DFT results

Sb on Pd's site in amorphous Pd80Si20 (mean over sites) was studied in DFT (r2SCAN) (remark: this method missed its lab check; a learned potential made the glass; some hops differ from the host atom's; sites were chosen for an easy hop of the host's atom), where its activation energy of the vacancy hop relative to Pd's own (barrier difference less binding) equals -0.31 eV.